Formula; Space group; Functional; Result
thortveitite-type scandium pyrosilicate; -; r²SCAN; "effective mass of electrons along the crystallographic b axis 1.8 m_0; me* at 8° from the (100) plane normal 2.2 m_0; electron effective mass in a direction tilted 8 degrees from the c axis 2.7 m_0"
La3Sn5; Cmcm; r²SCAN; average volume per atom 29.4 A^3/atom
In3Zn2Sr3; Cmcm; r²SCAN; "spectral width of the indefinite-permittivity range 0.00 eV; mean imaginary part of the interband dielectric function from 800 to 2500 nm 28"
Al7Ir4La3; C2/m; r²SCAN; maximum ρλ over the transport axes 40.0 ×10⁻¹⁶ Ω m²
Sn4AuMg3Ba2; P-4m2; r²SCAN; calculated band-gap energy 0.00 eV
Sn2AgPt; P-3m1; r²SCAN; "R(450 nm) 66 %; R(550 nm) 70 %; R(633 nm) 69 %; R(650 nm) 69 %"
LaCu5; F-43m; r²SCAN; "Im ε_inter at ħω = 0.5 eV 124; Im ε_inter at ħω = 0.75 eV 44; Im ε_inter at ħω = 1 eV 24; Im ε_inter at ħω = 1.25 eV 15; Im ε_inter at ħω = 1.5 eV 8.3; Im ε_inter at ħω = 2 eV 22"
Ag6LaCa5; Cmmm; r²SCAN; "unscreened Drude plasma frequency ħω_p 4.27 eV; minimum unscreened plasma energy over polarizations 4.00 eV; first (lowest) plasmon energy 10.21 eV; localised surface plasmon Q factor (−ε1/ε2) for 633 nm light 0.16; solar absorptance of an opaque sample 33 %; visible light transmission (VLT) through a 10 nm film 39 %"
Ga3ZnZr2; R-3m; r²SCAN; "Zr 4d partial density of states at the Fermi level per eV per Zr atom 1.09; Zn 3d partial density of states at the Fermi level per eV per Zn atom 0.018; Ga 4s partial density of states at the Fermi level per eV per Ga atom 0.011; Ga 4p partial density of states at the Fermi level per eV per Ga atom 0.097"
Sn7Fe2Ca3; Cmmm; r²SCAN; "electron occupation of the 3d subshell per iron atom 6.9; centre of gravity of the occupied Fe 3d states with respect to the Fermi energy -2.55 eV; electron occupation of the 5s subshell per tin atom 1.6; centre of gravity of the occupied Sn 5s states with respect to the Fermi energy -7.37 eV; electron occupation of the 5p subshell per tin atom 3.0; centre of gravity of the occupied Sn 5p states with respect to the Fermi energy -2.75 eV"
perovskite VNaF3; -; r2SCAN+U; "abs(CQ) for V 0.488 MHz; highest V NQR frequency 0.104 MHz"
NpLiRbTe3; Cmcm; r2SCAN+rVV10; enthalpy of formation -1.22 eV per atom
FeMnNb6; I4/mmm; r²SCAN; "shear modulus μ 35.3 GPa; Young's modulus E 97.9 GPa; Poisson ratio (ν) 0.39; crystal density 8.33 g/cm3; K 141 GPa; Ranganathan–Ostoja-Starzewski anisotropy index 0.79"
Ir2La3Ge3; Cmcm; r²SCAN; "volume-normalized absorption cross section of a small nanosphere in water (400–700 nm) 15 μm²/μm³; volume-normalized absorption cross section of a small nanosphere in water (700–1350 nm) 6.7 μm²/μm³"
PtFr3O4; I4/mmm; HSE; calculated minimum direct energy gap 2.04 eV
PmLaTl2S4; P2/m; r2SCAN+rVV10; "electron occupation of the 6s subshell per thallium atom 1.9; thallium 6s band centre (filled states only, valence band top at zero) -4.34 eV; electron occupation of the 6p subshell per thallium atom 0.9; electron occupation of the 5d subshell per lanthanum atom 1.7; electron occupation of the 4f subshell per lanthanum atom 0.2; lanthanum 4f band centre (filled states only, valence band top at zero) -1.72 eV"
Y8Ge3PS4; R-3m; r²SCAN; "centre of gravity of the occupied P 3p states with respect to the Fermi energy -3.00 eV; electron occupation of the 3p subshell per sulfur atom 4.7; centre of gravity of the occupied S 3p states with respect to the Fermi energy -4.73 eV"
EuHF10B2; P21/m; r²SCAN; "depth of the opposite-spin VBM below the overall VBM 0.78 eV; energy separation between the spin-up and spin-down conduction band minima 3.77 eV"
Ir3TiLa2Si4; P-4m2; r²SCAN; "electron occupation of the 5d subshell per iridium atom 8.1; centre of gravity of the occupied Ir 5d states with respect to the Fermi energy -3.09 eV; electron occupation of the 3p subshell per silicon atom 2.8; centre of gravity of the occupied Si 3p states with respect to the Fermi energy -3.50 eV"
CdPdPr; P-62m; r²SCAN; "unscreened plasma frequency 3.35 eV; square root of the mean-square Fermi velocity 3.85 ×10⁵ m/s; product of electrical resistivity ρ and carrier mean free path λ 18.3 ×10⁻¹⁶ Ω m²; minimum plasma frequency 2.86 eV; plasma frequency along the direction where it is highest 4.17 eV; resistivity–mean free path product along the best axis 12.1 ×10⁻¹⁶ Ω m²"
BaSrZnSe3; Pnma; HSE; "calculated minimum direct energy gap 2.78 eV; calculated SOC-corrected band gap 2.66 eV; calculated smallest same-k valence-to-conduction gap with SOC 2.66 eV"
Ni3Ta2Ge; P63/mmc; r²SCAN; "R(450 nm) 52 %; R(550 nm) 54 %; R(633 nm) 55 %; R(650 nm) 55 %"
Rb2Mg2BiAs; P4mm; r2SCAN+rVV10; "ΔE_hull 25 meV per atom; cohesive energy 2.52 eV per atom; crystal density 4.41 g/cm3; formation energy with SOC -0.691 eV per atom"
InMn2O4; I41/amd; r2SCAN+U; average volume per atom 12.2 A^3/atom
Ga4Mg7; P-6m2; r²SCAN; "lightness (L*) 90; CIELAB a* (+ red, − green) -3; CIELAB yellow-blue coordinate b* 0.00; colour coordinate C* (CIELAB) 3"
Zn5Pd4Nb; P4/mmm; r²SCAN; "Im ε_inter at ħω = 3 eV 12; Im ε_inter at ħω = 5 eV 7.3"
Al2Mn2Ca4O11; Fmmm; r2SCAN+U; "elastic constant C11 289 GPa; elastic constant C12 101 GPa; elastic constant C13 102 GPa; elastic constant C22 284 GPa; elastic constant C23 130 GPa; elastic constant C33 251 GPa"
NbInSr2O6; Fm-3m; HSE; calculated band-gap energy 5.25 eV
CrBiCa2O6; Cmc21; r2SCAN+U; "elastic constant C11 143 GPa; elastic constant C12 30.6 GPa; elastic constant C13 53.7 GPa; elastic constant C22 91.0 GPa; elastic constant C23 56.0 GPa; elastic constant C33 189 GPa"
Sn2ZnHgSb4; I-4; r2SCAN+rVV10; "Zn–Sb nearest-neighbor distance 2.64 Å; Hg–Sb nearest-neighbor distance 2.79 Å; Sn–Sb nearest-neighbor distance 2.82 Å"
KGaSb; Pmmn; r2SCAN+rVV10; "volume-normalized absorption cross section of a small nanosphere in water (400–700 nm) 15 μm²/μm³; volume-normalized absorption cross section of a small nanosphere in water (700–1350 nm) 8.3 μm²/μm³"
W2CrLiO8; C2/c; r2SCAN+U; "shear modulus μ 70.7 GPa; Young's modulus E 180 GPa; Poisson ratio (ν) 0.27; crystal density 7.18 g/cm3; K 129 GPa; Ranganathan–Ostoja-Starzewski anisotropy index 0.45"